compound; symmetry; case; functional; remark; result
amorphous multicomponent oxide with In, Ga and Zn cations in a mole ratio of 1:3:2; -; "O atom (bonded to 1 In, 1 Ga and 2 Zn; 2.56 Å from the defect) at interstitial H (charge -1; as H on metal; nearest metals Zn at 1.6 Å, Ga at 2.2 Å, Zn at 2.7 Å, Ga at 2.9 Å and In at 3.0 Å)"; r2SCAN; "such values missed their lab check; a learned potential made the glass; usually not the lowest form at this charge; the sign means little, as η is near 1"; "NQCC C_Q for ¹⁷O -2.52 MHz; quadrupolar asymmetry 0.95"
amorphous multicomponent oxide with In, Ga and Zn cations in a mole ratio of 1:1:4; -; O atom (bonded to 1 In, 1 Ga and 1 Zn at 1.81 to 2.34 Å), defect-free, quenched sample 4; HSE06 on r²SCAN geometries; "such values missed their lab check; a learned potential made the glass"; NQCC C_Q for ¹⁷O 4.91 MHz
rocksalt tantalum(IV) carbide; -; interstitial B atom, in the lowest form on its migration path; RPBE; "a rival form or path lies close; not checked against measurements"; relaxation volume 8.0 Å³
clean Si(100)-p(2×2) surface with asymmetric dimers; -; intact adsorbed EtCOOH, coverage 0.85 per nm²; r²SCAN on r²SCAN+rVV10 geometries; -; vacuum-level shift upon adsorption (vs. the adsorbate-free surface) -0.03 eV
gas-phase reaction [MgI2]2 → 2 MgI2; -; -; r²SCAN-D4//PBE0-D3(BJ); not checked against measurements; ΔH_298K of dissociation 140.3 kJ mol⁻¹
single Co adatom at a B-type step on Co(0001); -; -; transition-state theory on RPBE; "the same calculation in r2SCAN+rVV10 missed its lab check on barriers; the prefactor is assumed, and may be tenfold off"; "exchange-mediated step-descent rate per path, 25 °C 3.5e+07 s⁻¹; exchange-mediated step-descent rate per path, 100 °C 3.3e+08 s⁻¹; exchange-mediated step-descent rate per path, 250 °C 4.3e+09 s⁻¹; exchange-mediated step-descent rate per path, 400 °C 1.8e+10 s⁻¹"
zincblende GeSi; F-43m; N-for-Ge substitution; HSE06; "a charge may not be stable; this method missed its lab check"; "trap level Et − Ev (0/+) 0.07 eV; trap depth Ec − Et (0/+) 1.02 eV"
hydrogenated a-SiCN containing 39 atom % H (Si36N22C28H54 supercell); -; one triplet O2 molecule, at one cell's lowest site, centred 2.79 Å from the nearest atom of the undisturbed glass, closest contact O to H 2.67 Å, at rest; r²SCAN+rVV10; "the glass is a bond-switching model; the search can miss sites where the gas takes an electron or reacts"; "molecular Bader charge -0.03 e; molecular spin population as a fraction of that of the isolated molecule 0.99; guest molecule bond length 1.226 Å; Δr_max of the host atoms 0.14 Å; E_strain (glass) 0.00 eV"